Computed values

Crystal  Space group  Case  Theory  Result
orthorhombic CsMnO4  Pnma  (001) surface, 4.0 Å film  HSE06 hybrid DFT  calculated bandgap energy 3.74 eV
Ti4C2SSe(11-20) surface  P-6m2, no. 187  4.8 Å thick film  r2SCAN meta-GGA  surface energy per unit area 2.14 J/m^2